Calculated properties

HSE06 ΔSCF on r2SCAN+rVV10 geometries gives a surface Al atom (bonded to 3 N, and to Ru of the adsorbate; 0.3 Å above the adsorbate-free surface's top heavy atom) beside intact adsorbed Ru(EtCp)2 on pristine AlN(10-10) (coverage 0.59 × 10¹⁴ cm⁻²) (remark: its lab check passed, but had no case like this; partly dissociated, with a bond stretched by over 18%; its calibration, in a metal, may not carry over) an EB(Al 2p3/2) (adsorbate-free surface E_vac = 0, calibrated to one experimental line) of 77.63 eV.